{"compound": "tetragonal CuSi₂", "space_group": "P4/mmm", "method": "rVV10", "energy of formation [eV per atom]": 0.3}
{"compound": "tetragonal Fe2B", "space_group": "I4/mcm", "method": "MACE-MPA-0 (machine-learned potential)", "energy of formation [eV per atom]": -0.3, "measured": "formation enthalpy -71.2 kJ/mol, or -0.246 eV/atom (tetragonal)"}
{"compound": "monoclinic K₂SnSeTe", "space_group": "P2₁/m", "method": "BLYP", "remark": "doubtful: it includes the strain energy of another functional's geometry", "energy of formation [eV per atom]": -0.9}
{"compound": "orthorhombic As₂OS₂", "space_group": "Cmc2₁", "method": "DFT (LDA)", "remark": "doubtful: it includes the strain energy of another functional's geometry", "energy of formation [eV per atom]": -0.5}
{"compound": "monoclinic ordered Mg₀.₄Cd₀.₂Hg₀.₂Zn₀.₂S", "space_group": "Cm", "method": "DFT (LDA)", "energy of formation [eV per atom]": -0.9}
{"compound": "orthorhombic Ba₃TaN₃", "space_group": "Cmcm", "method": "DFT (r2SCAN)", "energy of formation [eV per atom]": -1.0}
{"compound": "cubic ordered Hf₀.₇₅Ti₀.₂₅RhAs", "space_group": "P4̄3m", "method": "DFT (r2SCAN)", "energy of formation [eV per atom]": -1.1}
{"compound": "rhombohedral YZrP₂", "space_group": "R3̄m", "method": "DFT (LDA)", "energy of formation [eV per atom]": -1.6}